When a two-dimensional structure of cadmium zinc fluoride CdZnF$_{4}$ (uniaxial strain of +1.2% parallel to the shortest primitive vector) is calculated with PBE+SOC, the effective mass of electrons is 0.56 m_0.
We ran DFT (LDA) on MgLaAlO4 (I4mm) and found that its effective mass of electrons is 0.36 m_0.
When Si5GeN8 (Pm) (-0.75% biaxial strain in the (001) plane) is calculated with GFN1-xTB (tight binding), the effective mass of electrons is 0.85 m_0.
We ran DFT-PBE on MgNiO2 (Fd-3m) and found that its effective mass of electrons is 1.25 m_0.
When ScTaO4 (I-4m2) is calculated with DFT-PBE, the effective mass of electrons is 0.49 m_0.
When the copper lead oxide Cu$_{2}$PbO$_{2}$ (C2/c, monoclinic) (shear strain of +3.38% between the [001] and [010] directions) is calculated with DFT-PBEsol, the effective mass of electrons is 0.40 m_0.
We ran PBE+D3(BJ) on SiGe$_{5}$N$_{8}$ (Pm, monoclinic) (ε$_{biax}$ = -3% in the (010) plane, all other strains zero) and found that its effective mass of electrons is 0.34 m_0.
When Rb$_{2}$Ge$_{2}$Br$_{3}$I$_{3}$ (Cm, monoclinic) (in the Cs$_{2}$Ge$_{2}$Br$_{3}$I$_{3}$ lattice) is calculated with LAK, the effective mass of electrons is 0.09 m_0.
When the indium aluminum arsenide In$_{2}$AlAs$_{3}$ (Cc, monoclinic) (under biaxial strain of -1% in the (010) plane) is calculated with DFT-PBEsol, the effective mass of electrons is 0.03 m_0.
When the tungsten molybdenum telluride WMo$_{3}$Te$_{8}$ (Imm2, orthorhombic) (-2.4% [010] uniaxial strain) is calculated with DFT (LDA) (remark: doubtful), the effective mass of electrons is 0.49 m_0.
When cubic strontium stannate (Pm-3m, cubic) is calculated with DFT-r2SCAN, the effective mass of electrons is 0.23 m_0.
When NiPS$_{3}$ (nickel phosphorus trisulfide) (C2/m, monoclinic) (ε$_{biax}$ = +1% in the (001) plane, all other strains zero) is calculated with rev-vdW-DF2 (remark: doubtful), the effective mass of electrons is 1.26 m_0.